Computed values

[PBEsol] Zn2PBr, sheet (remark: doubtful): EA = 4.05 eV
[PBEsol] rhombohedral AuAg3 in R-3m: unit-cell edge length a = 2.873 Å, c = 28.04 Å, density = 12.94 g/cm³, average nearest-neighbour interatomic distance = 2.858 Å, minimum atomic pair distance r_min = 2.853 Å
[MACE-MPA-0 (machine-learned potential)] cubic K2TaNbO6 in Fm-3m, neutral vacant K site, 40-atom cell, from the pure elements: defect formation enthalpy ΔH_f = 3.28 eV
[PBE] GaTaC2 in R3m, (11-20) surface, 6.9 Å film: ionisation energy = 4.22 eV
[PET-OMat-S (machine-learned potential)] trigonal Ga2NAs in P3m1: ΔH_f = -0.08 eV/atom
[PBE+D3(BJ)] rhombohedral InGaSe2 in R3m, sheet, 4 layers: average nearest-neighbour interatomic distance = 2.573 Å, distance between the outermost atomic planes = 29.56 Å, average interlayer distance d = 8.146 Å
[PBE] AgP2BiSe6, neutral Bi-on-Se antisite defect (3-fold site) in a sheet, 30-atom cell: distance between the outermost atomic planes = 3.953 Å, maximum change in position of a host atom = 0.378 Å
[MACE-MPA-0 (machine-learned potential)] β-silicon carbide (110) surface, 9.3 Å film, hydrogen-capped: surface energy γ relative to the bulk crystal and gas-phase H2 = -0.392 J/m²